DFT results

* cubic ScCa6S8 [#225]: DFT-r2SCAN absorption of a small sphere in water (400 to 700 nm) 0.44 μm²/μm³, absorption of a small sphere in water (700 to 1350 nm) 6.2 μm²/μm³